Computed values

Formula, Symmetry, Theory, Result
KNa₂GaO₃, Pnma, r2SCAN, nearest neighbours (Ga–O) 1.82 Å; nearest neighbours (Na–O) 2.30 Å; nearest neighbours (K–O) 2.71 Å
SmBi₂O₄Cl, P4/mmm, r2SCAN, nearest neighbours (Bi–O) 2.23 Å; nearest neighbours (Sm–O) 2.42 Å; nearest neighbours (Bi–Cl) 3.40 Å